Simulation summary

an O vacancy in amorphous InGaZnO4 of low density (5.24 g/cm³), mean over samples | HSE06 (relaxed in HSE06) (remark: a learned potential made the glass; not checked against measurements) | long-range migration barrier from the deepest site (charge +2): 1.71 eV